Calculated properties

Q: What does r2SCAN give for BiZnAu4 [P4/mmm]?
A: The calculated energy gap including spin-orbit interaction is 0.00 eV.

Task: estimate the r2SCAN result for SnGa3Pd4Ba2 [P-4m2].
Answer: ρλ figure of merit along the worst transport axis 41.4 ×10⁻¹⁶ Ω m²